DFT results

Compound & Symmetry & Functional & V/N [Å^3/atom] \\
\hline
Hf$_2$MoIn & Cmmm, #65 & HSE06 & 20 \\